Computed values

[r2SCAN] MnAu₇In₂Sb₂ [I4/mmm, No. 139]: electrons per atom (filled shells, In 5p) = 1.9, band centre from the Fermi level (filled shells, In 5p) = -3.23 eV, electrons per atom (filled shells, Sb 5s) = 1.9, band centre from the Fermi level (filled shells, Sb 5s) = -9.24 eV, electrons per atom (filled shells, Sb 5p) = 3.3, band centre from the Fermi level (filled shells, Sb 5p) = -3.36 eV
[r2SCAN+rVV10] BaCuGa [P-1]: electrons per atom (filled shells, Ba 5p) = 6.0, band centre from the Fermi level (filled shells, Ba 5p) = -14.19 eV, electrons per atom (filled shells, Cu 3d) = 9.7, band centre from the Fermi level (filled shells, Cu 3d) = -3.32 eV, electrons per atom (filled shells, Ga 4s) = 1.5, band centre from the Fermi level (filled shells, Ga 4s) = -6.05 eV
[r2SCAN+rVV10] BaAl₂Te₄ [I4/m, No. 87]: electrons per atom (filled shells, Ba 5p) = 6.0, band centre from the valence band top (filled shells, Ba 5p) = -13.50 eV, electrons per atom (filled shells, Al 3p) = 1.9, electrons per atom (filled shells, Te 5s) = 1.7, band centre from the valence band top (filled shells, Te 5s) = -10.25 eV, electrons per atom (filled shells, Te 5p) = 4.6
[r2SCAN] Y₃Fe₂Si₃ [Cmcm, No. 63]: electrons per atom (filled shells, Y 4d) = 2.2, band centre from the Fermi level (filled shells, Y 4d) = -2.24 eV, electrons per atom (filled shells, Fe 3d) = 6.8, band centre from the Fermi level (filled shells, Fe 3d) = -2.40 eV, electrons per atom (filled shells, Si 3p) = 3.2, band centre from the Fermi level (filled shells, Si 3p) = -2.73 eV